[HLE17] Sr2SeBr2 [R-3m, No. 166], 2D slab, 2 layers: IP = 8.13 eV
[MACE-MPA-0 (machine-learned potential)] SrAl6 [P4/mmm]: E_f = -0.04 eV per atom
[HSE06] Mg6Ga5Al [Immm], (001) surface, 19.2 Å film (remark: doubtful): WF = 3.76 eV
[PBEsol] Ga [Cmcm, No. 63], (010) facet, 16.0 Å film: surface formation energy = 0.72 J/m^2 [experiment: Ga (Cmce): mean surface energy = 0.77 J/m² (293 K)]
[PBEsol+DMFT] CoPO4 [Pnma], As substituting for P, 25% As (remark: not the ground state): max. long-lived d moment (PM state) = 3.744 μ_B, maximum short-time (τ = 0) d-shell moment = 3.772 μ_B
[r²SCAN+D3(BJ)-ATM] ScZrN2 [R-3m, No. 166], N-site As (As_{N}), 1 in 14: substitutional energy = 4.60 eV
[r2SCAN] LiTlZnSe2 [C2/m, No. 12]: mean atomic volume = 24.1 A^3/atom
[r2SCAN] Ta3Nb4Fe [P4/mmm, No. 123], neutral vacancy on the Nb sublattice (V_{Nb}) (8-fold site), 32-atom cell (remark: doubtful): net spin magnetization integrated over the cell = 3.051 μ_B
[HSE06] Sc4AuZn3 [P4/mmm, No. 123]: DOS near E_F (about ±0.4 eV) = 0.447 states/eV per atom
[LDA] PtAuAg2 [P-6m2, No. 187], (11-20) facet, 4.2 Å film: WF = 4.94 eV
[r²SCAN+SOC] Au4Cu3 [I4/mmm, No. 139], neutral Au-on-Cu antisite defect (Au_{Cu}) (13-fold site), 35-atom cell, Cu-rich (remark: doubtful: it includes the strain energy of another functional's geometry): ΔE_f = 0.15 eV
[HSE12] TaNi3, (0001) film, about 13 Å thick, with Cu for the outermost Ni: DOS near E_F (about ±0.2 eV) = 0.488 states/eV per atom
[PET-OMat-S (machine-learned potential)] SrAsH [P21/m], Si substituting for As, 1 in 16: substitutional energy = 2.12 eV
[PBEsol] DyAl3, (111)-cut slab, about 7 Å thick, with Sc for the outermost Dy: calculated energy band gap = 0.00 eV
[PET-OMat-S (machine-learned potential)] Ga4NPAs2 [I-42m, No. 121], (100) facet, 8.0 Å film: surface formation energy = 1.03 J/m^2
[SCAN] Mg4PdPtH8 [Cmmm, No. 65]: DOS near E_F (about ±0.4 eV) = 0.089 states/eV per atom
[PBEsol] Bi2SiO5 [Cmc21, No. 36], O-site H (H_{O}) (1-fold site), 1 in 20: calculated maximum bandgap in the neighbourhood of the Fermi energy = 2.591 eV, calculated HOMO-LUMO gap = 0.000 eV
[r2SCAN] Hf3Fe2Cu [P4/mmm, No. 123], (110) facet, 6.6 Å film: WF = 4.21 eV
[LDA] RbLiGeF6 [P312]: second-order elastic constant C33 = 60.10 GPa, second-order elastic constant C44 = 21.44 GPa, Poisson's ratio (Hill) = 0.312, longitudinal acoustic velocity (polycrystalline average) = 4.130 km s⁻¹, transverse wave speed c_T in a polycrystalline solid = 2.160 km s⁻¹, Debye temperature Θ_D from the average sound velocity = 294.6 K
[r2SCAN] Mg3Y4Ru2 [P2/m], (110) surface, 10.2 Å film: surface formation energy = 1.24 J/m^2
[r2SCAN] K2NaNbSe4, (100)-cut slab, about 12 Å thick (on the ordered crystal's own axes): IP = 5.92 eV
[HISS] Fe2Al [I41/amd, No. 141]: net magnetization = 1.83 μ_B/atom
[PBEsol+D3(BJ)] Ca2Cu3AlGe4 [P-4m2, No. 115], Ge-site Ga (Ga_{Ge}) (site 2 of 3), 25% Ga: DOS near E_F (about ±0.4 eV) = 0.277 states/eV per atom
[HSE06] Hf6PtSe2 [P-62m, No. 189], (10-10) facet, 19.2 Å film (remark: doubtful: it includes the strain energy of another functional's geometry): surface formation energy = 1.20 J/m^2